V7Cr6 [R-3m], +4.5% biaxial strain in the (0001) plane, other dimensions held / r2SCAN / calculated band gap 0.00 eV
CdSnZn2Te4 [I-4, No. 82], (001) in-plane biaxial strain of +0.75% / HSE06 / calculated band gap 0.89 eV
MgCu2GeSe4 [I-42m, No. 121] / HSE06 / calculated band gap 1.22 eV
NbNiSi [P4/nmm] / vdW-DF-cx / calculated band gap 0.00 eV
C20H17ClN2O4 [P1, No. 1] / HSE06+D3(BJ) / calculated band gap 4.08 eV
InSiS3 [P-31m, No. 162], uniaxial [1-100] strain of +3% / HSE06+D3 / calculated band gap 2.17 eV
MnZn [P4/mmm, No. 123] / MS-PBEl / calculated band gap 0.00 eV
Li2NiBr5 [Cm] / r²SCANh (remark: doubtful) / calculated band gap 0.69 eV